First-principles data

When the gas-phase reaction CH3CHNH → CH3CHN + H is calculated with r²SCAN+rVV10//PBE0-D3(BJ), the reaction enthalpy at 298 K is 356.8 kJ/mol. We ran r²SCAN+rVV10//rev-vdW-DF2 on the reaction Ru(CH3)Cp(CO)2* + O* → Ru(cyclo[CCHCHCHCH])(CH3)(CO)2* + OH* on Ru(0001) (remark: this method puts whole depositions too far uphill) and found that its reaction energy (each species adsorbed separately) is -0.79 eV. We ran r²SCAN+rVV10 on an M-phase (P21/c) ZrO2 (110) film with 5 layers of metal ions and vacuum on both sides (pristine surface) (remark: not checked against measurements) and found that its mean bond length of O bound to 2 cations (at the face with the higher vacuum level) is 2.02 Å, its mean Bader charge of O bound to 2 cations (at the face with the higher vacuum level) is -1.26 e, its mean bond length of O bound to 3 cations (at the face with the higher vacuum level) is 2.18 Å and its mean Bader charge of O bound to 3 cations (at the face with the higher vacuum level) is -1.34 e. We ran r²SCAN with half a core hole on an O atom (of a hydroxyl; neighbours In at 2.18 Å (which has 6 O), Zn at 2.20 Å (6 O), In at 2.25 Å (6 O); H at 0.978 Å; 0.98 Å from the defect) at interstitial H (charge +1; as a hydroxyl; nearest metals In at 2.6 Å, Zn at 2.6 Å, In at 2.6 Å, In at 2.6 Å and In at 2.7 Å) in amorphous In-Ga-Zn oxide (In:Ga:Zn = 5:1:3) (1 eV broadening, energy scale calibrated to ZnO's measured peak) (remark: such values missed their lab check; a learned potential made the glass) and found that its onset of the O K-edge absorption (where the cross-section reaches 0.25 Mb) is 533.39 eV, its centroid of the O K-edge absorption (over 528 to 548 eV) is 539.77 eV, its peak energy of the O K-edge absorption (1st of 2 peaks) is 537.6 eV and its peak energy of the O K-edge absorption (2nd of 2 peaks) is 540.3 eV. When interstitial Li in diamond-cubic Ge in Fd-3m (in its lowest form at each charge) is calculated with HSE06 hybrid DFT, the isotropic principal value of the elastic dipole (positive if it expands the crystal) (charge +1, Fermi level at the valence band top) is 3.8 eV. We ran LAK on La on Hf's site in a stack of monoclinic HfO2(010) between Pt(111) electrodes (interface 1, 2.3 Å from the electrode's outermost plane, site with 7 O neighbours, 9.4×10¹³ per cm²) (remark: one site in one model; includes another atom's leaving its site; run without spin; not checked against measurements) and found that its formation energy at the electrode's Fermi level (against double hcp La and hcp Hf) is 0.53 eV. When gaseous CS⁻ (doublet, anion of: carbon monosulfide) is calculated with ωB97X-D3(BJ), the Hirshfeld charge on the C atom is -0.54 e, the Hirshfeld charge on the S atom is -0.46 e, the Hirshfeld spin population on the C atom is 0.69 and the Hirshfeld spin population on the S atom is 0.31. When an ordered monolayer of the alkyne C10H18 (R-C≡CH → RCC* + ½ H2, R = octyl) on clean cobalt (0001) surface (4.76 molecules/nm², 1 per cell) is calculated with optB88-vdW on rev-vdW-DF2 geometries (remark: not checked against measurements), the reaction energy per molecule (from the uncoated surface and the gas, negative if favourable) is -2.74 eV. We ran ωB97M-V//r²SCAN+rVV10 on the reaction C2H3O2* + H2O → AcOH + OH* at a full inhibitor layer of acetic acid (bound by AcOH + OH* → C2H3O2* + H2O; 0.7 per nm²) on methylated amorphous SiO2 with 2.8 Si-CH3/nm² and 1.4 OH/nm² (model of SiOCH) (supercell area of 1.45 nm²) (remark: r2SCAN+rVV10 missed its lab check on layers' densities and losses; one patch of a glass that a learned potential made; the slab may have a lower form) and found that its activation barrier (from the adsorbed state) is 0.59 eV, its transition-state energy (relative to the separated reactants) is 0.10 eV, its reaction energy (from the separated reactants to the adsorbed products) is -0.48 eV, its reaction energy (from the separated reactants to the separated products) is 0.04 eV and its desorption energy of the gaseous product is 0.52 eV. We ran a collision-limit estimate on PBE0-D3(BJ) on the gas-phase reaction LaCl3(py) → LaCl3 + pyridine (py: pyridine) (remark: not checked against measurements) and found that its log10 of an upper bound on the high-pressure rate constant in s⁻¹ (200 °C) is 3.8, its log10 of an upper bound on the high-pressure rate constant in s⁻¹ (300 °C) is 6.4 and its log10 of an upper bound on the high-pressure rate constant in s⁻¹ (400 °C) is 8.1. We ran r²SCAN+rVV10 on a shorted capacitor of tetragonal (P4mm) BaTiO3 (001) between Pt(001) electrodes (25 cation planes thick, ending in TiO2, fcc Pt strained to fit the film, abrupt single-domain model, planes counted from the interface that the polarization points away from) (remark: not checked against measurements) and found that its out-of-plane polar cation-anion offset in cation plane 7 is 0.12 Å, its out-of-plane polar cation-anion offset in cation plane 8 is 0.10 Å, its out-of-plane polar cation-anion offset in cation plane 9 is 0.12 Å, its out-of-plane polar cation-anion offset in cation plane 10 is 0.10 Å, its out-of-plane polar cation-anion offset in cation plane 11 is 0.12 Å and its out-of-plane polar cation-anion offset in cation plane 12 is 0.10 Å. When a P dopant on a F site in trigonal yttrium oxyfluoride is calculated with HSE06 hybrid DFT, the highest stable charge is 6 e and the lowest stable charge is -2 e. We ran r2SCAN meta-GGA on Al on Ga's site with added H near the interface of amorphous SiO2 on amorphous InGaZnO4 (6.4 Å into the amorphous InGaZnO4 from interface 1) (remark: one site in one model; shallow levels aren't counted) and found that its stable charge across the gap of amorphous InGaZnO4 is 1 e. We ran ωB97M-V without VV10//ωB97X-D3(BJ) on gaseous CH2SiH3 (name: silylmethyl radical) (remark: not checked against measurements) and found that its mean static electronic polarizability is 6.27 Å³. When HfCl4 adsorbed on a full inhibitor layer of pyridine (bound by pyridine + H* → C5H6N*; 1.4 per nm²) on amorphous TiO2 with 4.1 OH/nm² (supercell area of 1.46 nm²) is calculated with r²SCAN+rVV10 (remark: one patch of a glass that a learned potential made; the reference layer relaxed to a lower form), the shortest distance from the molecule's Cl to the surface's H is 2.52 Å, the shortest distance from the molecule's Cl to the surface's Ti is 2.90 Å, the shortest distance from the molecule's Hf to the surface's O is 2.06 Å, the height of the precursor's Hf above the undisturbed layer's top heavy atom is -0.2 Å and the net Bader charge of the adsorbed molecule is -0.12 e. We ran r2SCAN meta-GGA on the Ti–Ti solute pair (both atoms on Cu lattice sites) in cubic copper in Fm-3m (108-site supercell, 2.71 Å apart, on lattice sites 2.53 Å apart, sharing 4 host neighbours, parallel moments) and found that its change in the relaxation volume on pairing is 0.9 Å³, its largest displacement of a host atom is 0.08 Å, its Bader charge of Ti is 1.29 e, its shortest Ti-Cu distance is 2.52 Å and its displacement of Ti off the lattice site is 0.09 Å.